ωB97M-V//ωB97X-D3(BJ) run on Br-loss channel forming GaClBr⁻ in DEA to gaseous GaClBr2 (remark: not checked against measurements) finished: minimum energy thermochemically required for the reaction at 0 K = 0.29 eV
r2SCAN meta-GGA run on monoclinic HfO2 (P21/c), N on O's site, charge +2, at a 3-fold site of O, C1 symmetry, local vibrational mode: the only one, mainly a stretch of O-N (remark: its lab check passed, but had no case like this) finished: Δω_harm (¹⁴N → ¹⁵N at the defect N) = -17.9 cm⁻¹, change in harmonic vibrational frequency on ¹⁸O labelling of one ¹⁶O lying 1.41 Å from the N of the defect = -23.2 cm⁻¹
transition-state theory on r2SCAN+rVV10 run on amorphous Si3N4 with 4.3 NH2 and 4.3 NH per nm², reaction RuCpEt(CO)2 → RuC9H10O2* (in which the surface's Si-N bond parts; RuCpEt(CO)2 = dicarbonyl(cyclopentadienyl)(ethyl)ruthenium) at a full inhibitor layer of acetylacetone (enol) (bound by Hacac + NH2* → C5H7O2* + NH3; 3.4 per nm²), less one molecule per cell,, 1.16 nm² cell, gas at 10 Pa (remark: not checked against measurements; its edge-sharing tetrahedra may be unusually reactive; one patch of a glass that a learned potential made; the product can fall back, so it assumes a further step that takes 1 s; the slab has a lower form; with estimated vibrations) finished: log10 of the net rate per site in s⁻¹ at 150 °C, ignoring competing reactions = -25.0, log10 of the net rate per site in s⁻¹ at 250 °C, ignoring competing reactions = -23.2, log10 of the net rate per site in s⁻¹ at 350 °C, ignoring competing reactions = -22.0
HSE06-D3//r2SCAN+rVV10 run on CF2 adsorbed on Si0.5Ge0.5(100) terminated by OH at every dimer Si and H at every dimer Ge, on alternating sides of the row, associative (non-dissociative) adsorption at 0.82 nm⁻² (remark: not checked against measurements; one random arrangement of the alloy; at best metastable, as a reacted form is lower in r2SCAN+rVV10) finished: adsorption energy (negative if bound) = -0.33 eV